Computed values

With HISS, we obtain for an O vacancy decorated with 2 H near the interface of amorphous HfO₂ on amorphous SiO₂ (model no. 2) (a-HfO₂ side of interface 1, d = 0.3 Å) (remark: one site in one model; includes a wider rearrangement of the stack; its depth differs with its charge; the same calculation in HSE06 missed its lab check) a +2/0 CTL referenced to the VBM of amorphous HfO₂ of 3.82 eV.